Calculated properties

## ferroelectric o-phase (Pca21) ZrO₂ (001) layer between two grounded W (110) contacts, 8 cation planes thick, bcc W strained to fit the film, abrupt single-domain model, polarization counted from cubic fluorite, with 1/2 O removed and 1/2 N added for each outermost cation at its top interface
PBEsol on r2SCAN+rVV10 geometries results
remark: not checked against measurements
Δ[(φn,top + φn,bottom)/2] between polarization states (up − down): -0.21 eV
energy difference between polarization states (up minus down): -0.01 J/m^2

## TiSi (Pnma), dissolved Be, rich limits set by the pure elements or spontaneous vacancies, ignoring other compounds
r2SCAN meta-GGA results
remark: this method missed its lab check
equilibrium activation energy for diffusion by the Si vacancy mechanism, relative to its most stable site (Ti-rich limit): 4.11 eV
equilibrium activation energy Q for diffusion via Si vacancies in the Si-rich limit, measured from its lowest-energy site: 5.72 eV

## H₂Se adsorbed on the clean m-HfO₂(1̄11) surface, coverage 0.76 per nm², reacted: split into SeH (on Hf) and H (on O), 1 Se-H bond opened
RPBE-D3//r2SCAN+rVV10 results
remark: not checked against measurements; other products may be lower
adsorption energy with surface reaction, referenced to the gas-phase molecule (exothermic negative): -1.54 eV

## aqueous cleavage of the Si-B bond of SiH2(OH)-BH3⁻ (a cluster model of boron-doped silicon) by water (helped by H3PO4), 3 further explicit waters, etchant at 1 mol/L, direct path with no adduct
ωB97M-V/SMD//B3LYP-D4 results
remark: this method missed its lab check
complexation free energy at 25 °C (reactant complex minus separated reactants): 14.7 kJ/mol
relative Gibbs free energy of transition state 1 (H transfer, 25 °C, separated reactants = 0): 79.8 kJ/mol
Gibbs energy change on forming the intermediate (bond not yet broken) from the isolated reactants at 25 °C: 15.6 kJ/mol
relative free energy of the second TS (reference: separated reactants), Si–O bond forming as the Si–B bond breaks, 25 °C: 24.4 kJ/mol
product-complex free energy at 25 °C, referenced to the free reactants: -66.2 kJ/mol

## 4H-SiC, Sc–C defect pair (Sc(Si)–Cᵢ), on the quasi-cubic site of Si, net spin 0 μB at charge -1 and 1 μB at charge -2
HISS results
generalised configuration coordinate offset ΔQ between the -1 and -2 charge states: 1.12 amu^½ Å
peak atomic displacement for the -1/-2 charge-state pair: 0.10 Å

## β-Si3N4(0001) with 6.0 NH2 and 6.0 NH per nm², band of the free N-H stretch of hydrogen-bonded NH2 bonded to Hf and Si (one mode per cell) at the reacting site after the step N-H* + HfBr4 → N-HfBr3* + HBr, 1.5 nm² cell
r2SCAN+rVV10 results
remark: not checked against measurements; the product may have lower forms
per-cell infrared absorption intensity for light polarized normal to the surface: 11 km/mol

## amorphous mixed oxide of indium, gallium and zinc in the atomic proportions 1:4:1, O atom (bonded to 3 Ga; 2.92 Å from the defect) at an O vacancy holding two H (charge +2; as one H on metal and a hydroxyl; the missing O was bonded to 1 In, 1 Ga and 1 Zn; nearest metals Ga at 2.1 Å, Zn at 2.2 Å, In at 2.7 Å, Ga at 2.8 Å and Zn at 3.1 Å)
r2SCAN meta-GGA results
remark: such values missed their lab check; a learned potential made the glass; the sign means little, as η is near 1
C_Q (e²qQ/h) of ¹⁷O: 3.77 MHz
quadrupolar asymmetry parameter ηQ: 0.90

## an extra S atom in amorphous Ti42Si8N50, mean over cells, without zero-point energy
RPBE on rescaled r2SCAN geometries results
remark: not checked against measurements; a cell of the glass isn't fully settled; the settled glass's own saddles weren't calculated, which makes the barrier unsure; for H in metallic glasses such barriers are mostly above the measured ones; a learned potential made the glass
activation energy for permeation per atom relative to triplet S₂ gas: 1.38 eV

## a-Ga-Zn-O (cation ratio Ga:Zn = 2:1), Ga atom (bonded to 4 O at 1.81 to 1.91 Å) (the lower in coupling of 2 such), defect-free, quenched sample 7
r2SCAN meta-GGA results
remark: such values missed their lab check; a learned potential made the glass
C_Q(⁷¹Ga): -21.6 MHz
quadrupolar asymmetry parameter ηQ: 0.79

## amorphous LaAlO3, reaction Al-O + H2 → Al-H + H-O of one molecule with one Al-O bond, at one 1.78 Å bond picked as typical, with the attacked Al bonded to 4 O, and the leaving O to 2 Al and 1 La at angles of 114° and 122° to the bond
PBE0-D3(BJ) on r2SCAN+rVV10 geometries results
remark: the same calculation in r2SCAN+rVV10 missed its lab check on reaction energies; a learned potential made the glass; other bonds change too; the search is unsure in glasses with a metal
reaction energy relative to the gas-phase molecule and the pristine glass (negative = exothermic): 1.44 eV

## hydroxylated α-cristobalite SiO₂(101) (single silanols, 4.9 OH/nm²), band of the antisymmetric Si-O stretch of O bonded to two Si (mixed with the rock of CH3 bonded to N; one mode per cell) at the reacting site after the step O-SiMe3* + SiH(NMe2)3 → O-SiH(NMe2)2* + SiMe3(NMe2) (earlier: SiMe3(NMe2) binds at O-H and loses NMe2 as HNMe2), 1.6 nm² cell
rev-vdW-DF2 results
remark: not checked against measurements; the product may have lower forms
per-cell infrared absorption intensity for light polarized normal to the surface: 100 km/mol

## MgAl2O4 spinel (Fd-3m), Ca on Al's site
DD-RSH-CAM results
remark: a lower state may be missing; the host's gap may be too wide; this method missed its lab check
donor level (0/+) above Ev: 1.91 eV
donor level (0/+) below Ec: 7.33 eV
acceptor level (-/0) above Ev: 2.37 eV
acceptor level (-/0) below Ec: 6.87 eV